When rhombohedral SnB2TiO6 (space group No. 148) ((11-20) biaxial strain, ε = -1.6%) is calculated with DFT-r2SCAN, the lattice parameter c is 15.81 Å, the ρ is 4.336 g/cm^3, the nearest-neighbor distance averaged over all atoms is 1.539 Å, the shortest B nearest-neighbour distance is 1.369 Å, the first-shell B bond distance (max.) is 1.373 Å and the strain perpendicular to the (11-20) plane is 1.008 %.
When tetragonal In2PAs (space group No. 122) is calculated with DFT (LDA), the average volume per atom is 25.8 Å³ per atom.
When monoclinic SbS2 (space group No. 12) ((001) biaxial strain, ε = -1%) is calculated with HSE06+D3(BJ), the computed direct band gap is 1.002 eV, the strain energy per atom is 1.516 meV atom⁻¹ and the average in-plane stress (tensile positive) is -1.144 GPa.
When InAl2N3 (space group P3m1) (+0.75% biaxial strain in the (10-10) plane) is calculated with DFT-PBEsol (remark: doubtful), the static relative permittivity is 10.4.
We ran vdW-DF-C09 on tetragonal TiZrClF5 (space group No. 107) (remark: not the ground state; doubtful: it includes the strain energy of another functional's geometry) and found that its mixing enthalpy with respect to Fm-3m ZrTiF6 and Fm-3m ZrTiCl6 is 25.53 meV atom⁻¹.
When rhombohedral In2GeS (space group No. 166) is calculated with DFT-PBEsol, the ΔE_f is -0.16 eV atom⁻¹.
We ran WC on beta-MoB (space group Cmcm) and found that its density of states within about 0.2 eV of the Fermi energy is 0.455 states/eV per atom and its average v_F is 5.798 10⁵ m/s.
When tetragonal Ga2In2BSb5 (space group No. 119) is calculated with DFT-r2SCAN, the frequency of the lowest Γ-point optical mode (negative values denote imaginary frequencies) is 36.39 1/cm.
When rhombohedral TlKGe2Br6 (space group No. 146) is calculated with MACE-MPA-0 (machine-learned potential), the C44 is 5.43 GPa, the Hill-averaged Poisson ratio is 0.289, the polycrystalline longitudinal sound velocity is 1.705 km s⁻¹, the polycrystalline shear wave velocity is 0.928 km s⁻¹ and the θ_D^el is 91.11 K.
When tetragonal CuAuSrSi2 (space group No. 119) (under uniaxial strain of -1.6% in the [001] direction) is calculated with DFT-HSE06, the average volume per atom is 18.6 Å³ per atom.
We ran r2SCAN+D4 on AuAlS2 (space group P3m1) and found that its hole effective mass (harmonic mean over directions) is 0.570 m₀.
We ran DFT-r2SCAN on cubic AlMo6Ge (space group No. 200) (remark: without LO-TO splitting) and found that its top zone-centre optical mode is 352 1/cm.